Relaxed structures from a DFT study of these cases:
- O on C's site with added H near the interface of nitrided SiO2 on the polar faces of 4H-SiC
- O on C's site near the interface of nitrided SiO2 on the polar faces of 4H-SiC

They can include metastable forms and reference structures, such as a clean host or a free molecule. Learned potentials proposed many of the starting structures, and made any amorphous part.

A periodic cell (C82H3N13O63Si122), relaxed in r2SCAN:
283
Lattice="11.0972 0 0 -0.4268 11.089 0 -0.4669 -0.38 26.8402" pbc="T T T"
C 7.993 0.73 0.54
C 2.034 2.092 0.707
C 3.293 7.326 0.705
C 0.216 7.984 0.696
C 10.136 2.97 0.79
C 6.352 6.55 0.756
N 5.014 1.41 0.917
C 1.224 5.096 0.856
N 8.393 8.821 0.901
N 5.42 9.596 0.861
N 2.458 10.283 0.941
N 10.554 11.003 0.898
N 7.102 3.639 0.967
N 4.202 4.324 0.964
N 9.26 5.857 1.007
Si 9.734 1.165 1.302
Si 6.69 1.932 1.346
Si 5.037 7.887 1.282
Si 1.998 8.591 1.348
Si 10.063 9.326 1.313
Si 7.115 10.039 1.258
Si 1.586 0.358 1.361
Si 3.767 2.626 1.35
Si 0.772 3.369 1.413
Si 8.784 4.166 1.427
Si 5.851 4.812 1.431
Si 2.952 5.552 1.426
Si 8.061 7.11 1.408
Si 4.151 10.788 1.354
Si -0.149 6.286 1.467
C 1.59 0.424 3.248
C 9.688 1.162 3.201
C 6.721 1.884 3.239
C 3.727 2.634 3.243
C 5.002 7.806 3.201
C 10.147 9.283 3.236
C 7.138 10.059 3.19
C 4.154 10.761 3.237
C 0.753 3.377 3.276
C 8.838 4.117 3.294
C 5.867 4.865 3.295
C 2.888 5.603 3.294
C -0.11 6.328 3.316
C 7.994 7.092 3.283
C 1.993 8.546 3.255
Si 6.282 0.168 3.878
Si 3.309 0.909 3.867
Si 0.301 1.65 3.861
Si 8.418 2.379 3.887
Si 5.444 3.125 3.885
Si 2.461 3.864 3.902
Si 10.552 4.601 3.911
Si 7.568 5.361 3.918
Si 4.592 6.094 3.902
Si 1.597 6.827 3.915
Si 9.704 7.579 3.913
Si 6.708 8.327 3.862
Si 3.718 9.039 3.868
Si 0.739 9.809 3.928
Si 8.846 10.519 3.852
C 3.352 0.932 5.737
C 0.277 1.686 5.73
C 6.277 0.156 5.788
C 8.425 2.368 5.787
C 5.468 3.132 5.769
C 2.455 3.864 5.787
C 10.543 4.621 5.785
C 7.572 5.354 5.799
C 4.588 6.088 5.791
C 1.589 6.835 5.805
C 9.705 7.584 5.8
C 6.701 8.304 5.774
C 3.717 9.03 5.779
C 8.84 10.507 5.761
C 0.758 9.868 5.876
Si 1.649 0.635 6.445
Si 9.712 1.128 6.386
Si 6.718 1.877 6.409
Si 3.773 2.643 6.382
Si 0.72 3.392 6.38
Si 8.841 4.104 6.399
Si 5.869 4.852 6.415
Si 2.88 5.59 6.41
Si -0.126 6.34 6.41
Si 7.991 7.075 6.417
Si 4.998 7.804 6.418
Si 2.012 8.561 6.446
Si 10.132 9.306 6.435
Si 7.131 10.018 6.407
Si 4.131 10.755 6.405
C 9.763 1.069 8.281
C 6.719 1.848 8.302
C 3.793 2.634 8.256
C 0.711 3.39 8.257
C 8.829 4.074 8.274
C 5.858 4.826 8.305
C 2.884 5.545 8.289
C -0.141 6.306 8.289
C 7.971 7.027 8.313
C 4.99 7.774 8.315
C 2.014 8.442 8.343
C 10.065 9.208 8.329
C 7.107 9.992 8.307
C 4.056 10.728 8.319
Si 2.042 2.1 8.634
O 1.013 10.884 8.712
Si 8.002 0.616 8.937
Si 4.99 1.36 8.933
Si 10.106 2.829 8.861
Si 7.131 3.584 8.93
Si 4.158 4.325 8.938
Si 1.162 5.101 8.886
Si 9.265 5.79 8.932
Si 6.271 6.537 8.945
Si 3.297 7.235 8.963
Si 0.277 7.992 8.968
Si 8.374 8.737 8.951
Si 5.393 9.493 8.952
Si 10.475 10.849 9.048
Si 2.432 10.081 9.07
C 2.027 1.999 10.608
C 10.079 2.808 10.71
C 1.164 5.079 10.746
C 7.982 0.612 10.836
C 4.989 1.335 10.827
C 7.133 3.576 10.826
C 4.141 4.298 10.846
C 9.267 5.779 10.836
C 6.269 6.521 10.843
C 8.399 8.748 10.849
C -0.153 -0.138 10.902
C 3.28 7.235 10.874
C 0.274 7.993 10.881
C 5.409 9.463 10.854
C 2.442 10.171 10.929
Si 0.744 3.284 11.102
Si 6.692 1.852 11.441
Si 3.679 2.558 11.409
Si 8.862 4.039 11.433
Si 7.981 7.017 11.449
Si 1.582 0.362 11.484
Si 9.691 1.127 11.463
Si 5.858 4.795 11.477
Si 2.843 5.506 11.491
Si -0.123 6.243 11.494
Si 4.983 7.726 11.502
Si 1.984 8.445 11.527
Si 10.098 9.237 11.517
Si 7.114 9.976 11.467
Si 4.149 10.701 11.491
C 0.75 3.277 12.838
C 6.679 1.859 13.313
C 3.678 2.573 13.339
C 7.995 7.028 13.315
C 9.717 1.149 13.355
C 8.901 4.022 13.352
C 5.901 4.805 13.392
C 2.825 5.469 13.432
C -0.127 6.217 13.449
C 4.968 7.698 13.424
C 1.966 8.445 13.402
C 10.104 9.276 13.417
C 7.107 9.985 13.356
C 4.141 10.686 13.375
C 1.589 0.384 13.487
Si 0.36 1.806 13.889
Si 8.4 2.338 13.937
Si 2.214 3.698 13.87
Si -0.366 4.342 13.872
Si 7.662 5.299 13.932
Si 3.685 8.955 13.949
Si 6.254 0.138 13.964
Si 3.328 0.862 14.006
Si 5.41 3.101 13.978
Si 9.674 7.545 13.977
Si 6.697 8.237 13.985
Si 8.799 10.529 13.967
Si 4.551 5.937 14.056
Si 1.566 6.693 14.102
Si 0.715 9.712 14.086
C 0.736 3.271 15.169
O 7.957 5.413 15.549
H 6.709 8.231 15.466
O 3.628 0.956 15.633
O 8.377 2.182 15.578
O 3.49 8.917 15.573
O 8.544 10.723 15.601
N 6.295 0.397 15.706
N 5.355 3.09 15.743
O 4.555 5.674 15.7
N 9.507 7.738 15.688
N 0.735 9.402 15.836
N 1.632 6.764 15.881
Si 7.915 0.745 16.209
Si 5.046 1.453 16.298
H 0.713 3.254 16.257
Si 2.133 8.41 16.309
Si 8.989 6.281 16.448
Si 5.005 4.484 16.732
O 10.362 5.41 16.725
Si -0.625 8.747 16.716
Si 0.613 6.228 17.2
O 6.115 5.156 17.723
O 0.03 7.659 17.742
O 7.914 0.867 17.787
O 3.903 3.925 17.826
O 8.222 6.74 17.764
O 2.591 8.4 17.836
O 9.753 9.662 17.841
O 4.899 1.513 17.915
Si 6.868 6.334 18.534
O 1.163 5.639 18.631
O 5.958 7.668 18.695
O 0.277 0.633 18.819
Si 3.986 2.587 18.753
O 2.505 1.983 18.961
Si 10.006 10.456 19.223
Si 7.618 0.38 19.29
O 6.024 10.336 19.332
Si 2.468 8.846 19.369
O 2.075 10.414 19.372
Si 1.716 0.731 19.564
Si 5.536 8.83 19.747
O 9.001 -0.25 19.798
O 7.425 5.807 19.95
Si 0.679 6.373 20.039
O 3.947 8.769 20.004
O 7.409 1.733 20.147
O 10.137 6.218 20.122
O 1.428 7.834 20.105
O 4.614 2.814 20.216
O -0.38 9.8 20.565
Si 8.8 5.524 20.76
O 8.926 3.896 20.869
O 6.228 8.446 21.149
O 1.409 0.862 21.164
Si 7.914 2.715 21.345
O 1.186 5.657 21.406
Si 5.12 2.631 21.738
Si 0.204 10.673 21.828
O 6.542 3.397 21.898
O 5.43 1.089 22.15
O 8.574 6.147 22.225
O 7.583 10.44 22.159
O 8.646 1.846 22.503
Si 6.598 9.216 22.505
O 3.981 3.146 22.748
O 10.518 0.048 22.768
O 1.26 9.915 22.798
Si 8.964 0.336 23.001
Si 1.292 5.802 23.008
O 5.3 9.822 23.247
O 2.349 6.942 23.448
Si 5.276 0.253 23.529
Si 7.731 6.627 23.496
O 7.337 8.18 23.456
O 1.83 4.396 23.567
O 6.398 5.722 23.666
O -0.097 6.158 23.742
O 3.714 0.247 23.862
Si 3.189 3.683 24.04
Si 2.033 10.378 24.154
O 8.62 0.022 24.569
O 4.59 7.339 24.695
O 6.141 0.884 24.768
O 4.205 4.701 24.783
Si 5.3 5.884 24.831
O 8.635 6.559 24.814
Si 2.994 7.549 24.793
O 2.578 9.085 24.93
O 1.501 0.154 25.118
O 2.659 2.549 25.065
Si 10.126 6.081 25.103
O -0.049 2.187 25.199
O 8.274 2.385 25.338
Si 7.602 0.884 25.506
O 9.982 4.495 25.459
Si 1.426 1.676 25.674
Si 9.737 2.936 25.812
O 2.526 6.739 26.128
O -0.29 7.182 26.124
O 6.139 5.896 26.206
H 0.804 4.73 26.607

A periodic cell (C82H3N13O63Si122, charge +1, net moment 1 μB), relaxed in r2SCAN:
283
Lattice="11.0972 0 0 -0.4268 11.089 0 -0.4669 -0.38 26.8402" pbc="T T T"
C 7.985 0.697 0.548
C 2.025 2.053 0.719
C 3.282 7.281 0.693
C 0.204 7.941 0.683
C 10.128 2.934 0.8
C 6.338 6.508 0.752
N 5.003 1.371 0.932
C 1.213 5.049 0.869
N 8.37 8.781 0.889
N 5.401 9.563 0.873
N 2.447 10.244 0.949
N 10.542 10.965 0.903
N 7.092 3.601 0.976
N 4.19 4.274 0.981
N 9.246 5.817 1.01
Si 9.727 1.131 1.306
Si 6.68 1.896 1.35
Si 5.024 7.846 1.273
Si 1.991 8.543 1.326
Si 10.042 9.282 1.288
Si 7.1 10.005 1.25
Si 1.574 0.319 1.355
Si 3.754 2.58 1.363
Si 0.761 3.323 1.427
Si 8.774 4.129 1.428
Si 5.84 4.77 1.433
Si 2.942 5.507 1.424
Si 8.045 7.069 1.399
Si 4.135 10.753 1.361
Si -0.162 6.242 1.46
C 9.685 1.128 3.222
C 6.709 1.851 3.246
C 4.991 7.767 3.196
C 1.99 8.488 3.23
C 10.12 9.231 3.209
C 7.125 10.024 3.187
C 1.574 0.368 3.257
C 3.71 2.582 3.271
C 0.744 3.324 3.303
C 8.829 4.081 3.3
C 5.854 4.822 3.303
C 2.881 5.556 3.296
C -0.122 6.28 3.315
C 7.976 7.051 3.277
C 4.136 10.729 3.259
Si 8.833 10.48 3.841
Si 6.274 0.136 3.876
Si 3.281 0.862 3.893
Si 0.3 1.595 3.886
Si 8.406 2.348 3.888
Si 5.428 3.085 3.897
Si 2.453 3.824 3.914
Si 10.543 4.555 3.919
Si 7.555 5.323 3.917
Si 4.582 6.057 3.901
Si 1.588 6.776 3.901
Si 9.685 7.529 3.897
Si 6.696 8.292 3.854
Si 3.708 8.997 3.858
Si 0.716 9.723 3.859
C 6.269 0.136 5.784
C 3.275 0.865 5.822
C 0.308 1.593 5.811
C 8.415 2.346 5.787
C 5.434 3.09 5.789
C 2.449 3.83 5.802
C 10.549 4.563 5.801
C 7.558 5.32 5.801
C 4.58 6.06 5.793
C 1.585 6.781 5.795
C 9.684 7.528 5.787
C 6.693 8.279 5.769
C 3.707 8.998 5.773
C 0.72 9.719 5.771
C 8.832 10.475 5.754
Si 1.572 0.339 6.332
Si 9.684 1.103 6.388
Si 6.707 1.858 6.415
Si 3.733 2.607 6.412
Si 0.739 3.342 6.409
Si 8.834 4.082 6.405
Si 5.855 4.825 6.419
Si 2.879 5.562 6.413
Si -0.131 6.3 6.406
Si 7.975 7.045 6.413
Si 4.995 7.78 6.413
Si 2.009 8.495 6.41
Si 10.102 9.243 6.398
Si 7.122 9.995 6.4
Si 4.141 10.72 6.406
O 1.497 0.036 8.194
C 9.729 1.102 8.27
C 6.717 1.864 8.307
C 3.785 2.646 8.285
C 0.723 3.393 8.285
C 8.832 4.089 8.28
C 5.863 4.839 8.309
C 2.883 5.57 8.294
C -0.139 6.323 8.284
C 7.981 7.048 8.309
C 4.992 7.786 8.309
C 2.001 8.494 8.314
C 10.101 9.247 8.298
C 7.117 10.003 8.299
C 4.1 10.743 8.306
Si 7.993 0.629 8.939
Si 5.003 1.38 8.945
Si 2.099 2.329 8.944
Si 10.102 2.852 8.872
Si 7.136 3.602 8.94
Si 1.164 5.131 8.899
Si 9.267 5.809 8.936
Si 6.278 6.557 8.947
Si 8.394 8.767 8.942
Si 10.494 10.931 8.941
Si 4.167 4.359 8.957
Si 3.297 7.274 8.96
Si 0.281 8.015 8.953
Si 5.41 9.5 8.951
Si 2.455 10.161 8.964
C 10.091 2.847 10.718
C -0.091 -0.088 10.812
C 7.994 0.642 10.832
C 4.994 1.379 10.835
C 2.051 2.093 10.762
C 7.141 3.607 10.834
C 1.166 5.124 10.758
C 9.272 5.81 10.838
C 6.277 6.557 10.843
C 8.415 8.789 10.833
C 5.412 9.496 10.846
C 2.413 10.245 10.839
C 4.154 4.345 10.862
C 3.281 7.282 10.865
C 0.277 8.024 10.858
Si 0.727 3.361 11.17
Si 9.713 1.158 11.437
Si 6.705 1.885 11.449
Si 8.866 4.075 11.448
Si 7.991 7.056 11.447
Si 1.594 0.412 11.504
Si 3.719 2.622 11.483
Si 5.872 4.835 11.492
Si 2.848 5.552 11.504
Si -0.123 6.285 11.503
Si 4.988 7.761 11.504
Si 1.98 8.498 11.492
Si 10.12 9.282 11.48
Si 7.121 10.008 11.463
Si 4.144 10.742 11.463
C 0.737 3.341 12.89
C 9.732 1.177 13.332
C 6.687 1.893 13.314
C 8 7.069 13.308
C 7.11 10.018 13.345
C 4.135 10.723 13.348
C 3.695 2.624 13.383
C 8.905 4.059 13.366
C 5.909 4.843 13.403
C 2.828 5.515 13.438
C 4.97 7.734 13.422
C 1.969 8.499 13.37
C 10.115 9.325 13.383
C 1.596 0.427 13.485
C -0.126 6.264 13.452
Si 0.361 1.849 13.908
Si 8.41 2.366 13.933
Si 2.217 3.748 13.907
Si -0.373 4.395 13.921
Si 7.666 5.342 13.938
Si 3.685 8.995 13.935
Si 6.256 0.17 13.954
Si 3.338 0.899 14.014
Si 5.43 3.139 14.006
Si 9.678 7.595 13.969
Si 6.701 8.274 13.983
Si 8.805 10.563 13.951
Si 4.555 5.973 14.07
Si 1.57 6.746 14.095
Si 0.72 9.755 14.077
C 0.739 3.305 15.21
O 7.959 5.468 15.549
H 6.711 8.27 15.463
O 3.64 0.976 15.636
O 8.396 2.194 15.569
O 3.486 8.963 15.556
O 8.557 10.746 15.583
N 6.301 0.417 15.694
O 4.553 5.687 15.707
N 9.504 7.797 15.675
N 5.382 3.112 15.763
N 0.738 9.446 15.82
N 1.639 6.816 15.868
Si 7.925 0.759 16.206
Si 5.059 1.472 16.308
H 0.723 3.276 16.299
Si 2.137 8.458 16.308
Si 8.992 6.339 16.444
Si 5.019 4.505 16.749
O 10.367 5.464 16.696
Si -0.622 8.797 16.709
Si 0.618 6.274 17.188
O 6.137 5.183 17.716
O 0.035 7.704 17.726
O 7.914 0.873 17.782
O 3.923 3.939 17.843
O 8.231 6.789 17.765
O 2.598 8.443 17.831
O 9.761 9.712 17.832
O 4.906 1.523 17.921
Si 6.882 6.36 18.537
O 1.166 5.669 18.608
O 5.959 7.683 18.697
O 0.285 0.664 18.838
Si 4 2.598 18.769
O 2.517 2.001 18.98
Si 10.013 10.484 19.23
Si 7.621 0.391 19.291
O 6.029 10.346 19.335
Si 2.472 8.866 19.373
O 2.079 10.433 19.385
Si 1.725 0.751 19.585
O 9.004 -0.234 19.801
Si 5.539 8.841 19.753
O 7.442 5.814 19.941
Si 0.688 6.381 20.033
O 3.95 8.78 20.007
O 7.411 1.742 20.148
O 10.148 6.219 20.119
O 1.433 7.843 20.098
O 4.635 2.815 20.228
O -0.374 9.813 20.563
Si 8.811 5.524 20.758
O 8.932 3.896 20.874
O 1.418 0.868 21.186
O 6.233 8.445 21.151
Si 7.923 2.713 21.353
O 1.201 5.651 21.391
Si 5.133 2.617 21.751
Si 0.211 10.672 21.836
O 6.553 3.385 21.922
O 5.438 1.071 22.157
O 8.576 6.144 22.223
O 7.591 10.428 22.166
O 8.658 1.837 22.506
Si 6.605 9.205 22.511
O 10.527 0.036 22.784
O 3.987 3.116 22.76
O 1.264 9.899 22.8
Si 8.972 0.326 23.004
Si 1.299 5.777 22.994
O 5.306 9.805 23.257
O 2.356 6.914 23.444
Si 5.276 0.234 23.534
Si 7.728 6.612 23.493
O 7.338 8.166 23.465
O 1.83 4.367 23.553
O 6.393 5.708 23.663
O -0.094 6.125 23.73
O 3.716 0.222 23.876
Si 3.185 3.659 24.041
Si 2.035 10.351 24.158
O 8.624 0.011 24.575
O 4.59 7.316 24.72
O 6.134 0.865 24.782
O 4.197 4.678 24.789
Si 5.297 5.858 24.829
O 8.633 6.525 24.812
Si 2.991 7.519 24.791
O 2.568 9.052 24.939
O 1.505 0.123 25.132
O 2.649 2.532 25.077
Si 10.126 6.046 25.086
O -0.056 2.151 25.211
O 8.264 2.368 25.355
Si 7.597 0.864 25.507
O 9.987 4.465 25.466
Si 1.423 1.647 25.676
Si 9.733 2.907 25.816
O 2.515 6.693 26.12
O -0.289 7.138 26.117
O 6.137 5.848 26.208
H 0.789 4.67 26.619

A periodic cell (C82H3N13O63Si122, charge +2), relaxed in r2SCAN:
283
Lattice="11.0972 0 0 -0.4268 11.089 0 -0.4669 -0.38 26.8402" pbc="T T T"
C 7.985 0.706 0.544
C 2.025 2.062 0.713
C 6.342 6.516 0.749
C 3.283 7.291 0.689
C 0.206 7.951 0.68
C 10.128 2.943 0.794
N 5.004 1.381 0.928
C 1.215 5.06 0.866
N 8.374 8.791 0.891
N 5.404 9.572 0.869
N 2.449 10.254 0.948
N 10.543 10.974 0.902
N 7.094 3.61 0.976
N 4.192 4.286 0.979
N 9.248 5.826 1.012
Si 7.103 10.015 1.241
Si 1.575 0.329 1.341
Si 9.725 1.141 1.293
Si 6.683 1.905 1.341
Si 3.755 2.591 1.348
Si 5.027 7.854 1.261
Si 1.991 8.553 1.319
Si 10.045 9.291 1.281
Si 4.139 10.762 1.348
Si 0.761 3.334 1.413
Si 8.776 4.137 1.42
Si 5.842 4.78 1.427
Si 2.944 5.519 1.417
Si 8.047 7.078 1.394
Si -0.16 6.252 1.455
C 9.682 1.136 3.215
C 6.709 1.859 3.244
C 4.993 7.775 3.192
C 1.991 8.5 3.232
C 10.124 9.241 3.213
C 7.127 10.031 3.185
C 1.576 0.381 3.254
C 3.713 2.595 3.262
C 0.744 3.337 3.295
C 8.83 4.09 3.299
C 5.855 4.831 3.302
C 2.881 5.568 3.294
C -0.12 6.29 3.317
C 7.979 7.06 3.278
C 4.141 10.736 3.251
Si 6.698 8.299 3.848
Si 3.713 9.005 3.849
Si 0.719 9.736 3.848
Si 8.833 10.489 3.833
Si 6.278 0.144 3.868
Si 3.291 0.874 3.865
Si 0.293 1.612 3.858
Si 8.405 2.357 3.88
Si 5.429 3.094 3.889
Si 2.454 3.836 3.9
Si 10.544 4.565 3.912
Si 7.556 5.331 3.913
Si 4.584 6.066 3.894
Si 1.589 6.788 3.897
Si 9.688 7.538 3.895
C 6.271 0.141 5.782
C 3.289 0.878 5.803
C 0.298 1.612 5.79
C 8.414 2.352 5.785
C 5.432 3.094 5.788
C 2.448 3.841 5.794
C 10.55 4.571 5.802
C 7.559 5.326 5.802
C 4.581 6.066 5.791
C 1.586 6.798 5.798
C 9.69 7.541 5.793
C 6.695 8.284 5.768
C 3.712 9.005 5.77
C 0.726 9.742 5.79
C 8.832 10.482 5.752
Si 1.58 0.379 6.234
Si 9.677 1.106 6.379
Si 6.707 1.862 6.409
Si 3.731 2.619 6.395
Si 0.74 3.351 6.392
Si 8.832 4.087 6.401
Si 5.854 4.828 6.413
Si 2.879 5.572 6.405
Si -0.128 6.307 6.404
Si 7.977 7.051 6.41
Si 4.998 7.783 6.409
Si 2.019 8.511 6.407
Si 10.103 9.259 6.396
Si 7.122 9.997 6.396
Si 4.147 10.721 6.397
O 1.581 0.382 8.294
C 9.712 1.106 8.268
C 6.711 1.864 8.304
C 3.727 2.591 8.28
C 0.738 3.315 8.28
C 8.831 4.089 8.278
C 5.848 4.82 8.307
C 2.875 5.57 8.291
C -0.131 6.307 8.286
C 7.986 7.049 8.309
C 4.992 7.782 8.307
C 1.993 8.536 8.315
C 10.137 9.273 8.299
C 7.122 10 8.298
C 4.119 10.742 8.304
Si 7.978 0.627 8.944
Si 2.057 2.169 8.919
Si 10.087 2.847 8.878
Si 7.133 3.597 8.943
Si 1.168 5.105 8.899
Si 9.268 5.806 8.94
Si 8.399 8.771 8.949
Si 5.009 1.373 8.951
Si 4.148 4.343 8.957
Si 6.274 6.548 8.95
Si 3.299 7.278 8.966
Si 0.289 8.013 8.966
Si 5.425 9.488 8.956
Si 2.509 10.165 9.004
Si 10.456 10.957 8.978
C 2.038 2.053 10.735
C 10.083 2.838 10.72
C -0.098 -0.094 10.83
C 7.991 0.635 10.834
C 4.996 1.369 10.835
C 7.139 3.6 10.833
C 1.165 5.105 10.754
C 9.272 5.803 10.838
C 6.274 6.547 10.842
C 8.415 8.782 10.835
C 5.413 9.487 10.848
C 4.145 4.328 10.857
C 3.279 7.272 10.865
C 0.279 8.015 10.863
C 2.418 10.237 10.859
Si 0.72 3.342 11.166
Si 1.589 0.395 11.527
Si 9.703 1.155 11.455
Si 6.705 1.88 11.457
Si 3.716 2.603 11.477
Si 8.861 4.07 11.455
Si 5.867 4.825 11.494
Si 2.845 5.54 11.508
Si -0.124 6.272 11.507
Si 7.988 7.047 11.451
Si 4.988 7.751 11.511
Si 1.98 8.482 11.506
Si 10.116 9.268 11.494
Si 7.121 10.001 11.472
Si 4.155 10.734 11.48
C 0.742 3.323 12.884
C 9.73 1.169 13.341
C 6.686 1.885 13.317
C 7.999 7.06 13.308
C 7.11 10.009 13.35
C 3.689 2.61 13.373
C 8.905 4.05 13.366
C 5.906 4.833 13.399
C 2.826 5.504 13.435
C 4.969 7.724 13.423
C 1.97 8.489 13.374
C 10.114 9.316 13.388
C 4.137 10.713 13.356
C 1.595 0.415 13.489
C -0.125 6.252 13.45
Si 0.36 1.839 13.914
Si 8.407 2.359 13.943
Si 2.218 3.737 13.905
Si -0.371 4.383 13.918
Si 7.664 5.333 13.942
Si 3.685 8.983 13.944
Si 6.258 0.163 13.965
Si 3.339 0.889 14.02
Si 5.427 3.131 14.008
Si 9.676 7.583 13.975
Si 6.7 8.263 13.989
Si 8.803 10.553 13.962
Si 4.554 5.963 14.073
Si 1.57 6.734 14.103
Si 0.719 9.74 14.088
C 0.741 3.294 15.205
O 7.958 5.458 15.548
H 6.709 8.26 15.468
O 3.639 0.97 15.636
O 8.394 2.187 15.576
O 3.484 8.954 15.559
O 8.554 10.74 15.589
N 6.3 0.412 15.7
O 4.55 5.68 15.704
N 9.5 7.787 15.676
N 5.374 3.106 15.759
N 0.737 9.433 15.823
N 1.64 6.803 15.869
Si 7.923 0.753 16.219
Si 5.056 1.468 16.315
H 0.724 3.267 16.294
Si 2.137 8.445 16.317
Si 8.991 6.327 16.45
O 10.369 5.452 16.685
Si -0.626 8.787 16.716
Si 5.015 4.501 16.755
Si 0.617 6.259 17.192
O 6.135 5.179 17.714
O 0.034 7.691 17.724
O 7.911 0.868 17.791
O 3.916 3.933 17.839
O 8.23 6.778 17.767
O 2.599 8.427 17.836
O 9.758 9.702 17.835
O 4.904 1.522 17.924
Si 6.879 6.354 18.543
O 1.165 5.657 18.61
O 5.96 7.678 18.698
O 0.283 0.653 18.836
Si 3.994 2.596 18.774
O 2.514 1.993 18.977
Si 10.012 10.476 19.234
Si 7.618 0.384 19.303
O 6.024 10.342 19.337
Si 2.472 8.857 19.379
O 2.078 10.424 19.379
Si 1.723 0.742 19.584
O 9.002 -0.245 19.804
Si 5.538 8.836 19.757
O 7.441 5.807 19.944
Si 0.688 6.372 20.037
O 3.949 8.772 20.012
O 10.148 6.212 20.119
O 1.431 7.835 20.097
O 7.412 1.737 20.154
O 4.632 2.82 20.229
O -0.374 9.804 20.565
Si 8.812 5.52 20.762
O 8.933 3.894 20.879
O 1.42 0.859 21.184
O 6.234 8.442 21.154
Si 7.924 2.713 21.357
O 1.204 5.644 21.394
Si 5.132 2.621 21.751
Si 0.211 10.666 21.836
O 6.552 3.385 21.923
O 5.429 1.073 22.156
O 8.579 6.148 22.224
O 7.584 10.433 22.168
O 8.658 1.838 22.513
Si 6.602 9.207 22.512
O 10.526 0.032 22.783
O 3.987 3.125 22.761
O 1.262 9.895 22.804
Si 8.973 0.326 23.002
Si 1.304 5.78 22.996
O 5.301 9.805 23.257
O 2.365 6.916 23.443
Si 5.271 0.235 23.53
Si 7.728 6.618 23.491
O 7.337 8.172 23.469
O 1.829 4.373 23.566
O 6.393 5.714 23.664
O -0.088 6.138 23.73
O 3.713 0.225 23.881
Si 3.188 3.665 24.043
Si 2.033 10.351 24.159
O 8.628 0.016 24.577
O 4.593 7.321 24.741
O 6.131 0.868 24.779
O 4.2 4.682 24.797
Si 5.3 5.861 24.83
O 8.633 6.531 24.813
Si 2.992 7.523 24.791
O 2.565 9.055 24.947
O 1.504 0.124 25.137
O 2.654 2.537 25.081
Si 10.127 6.056 25.079
O -0.056 2.158 25.207
O 8.26 2.378 25.354
Si 7.596 0.872 25.494
O 9.99 4.476 25.469
Si 1.424 1.652 25.664
Si 9.732 2.917 25.804
O 2.507 6.699 26.122
O -0.29 7.147 26.119
O 6.146 5.846 26.21
H 0.79 4.684 26.615
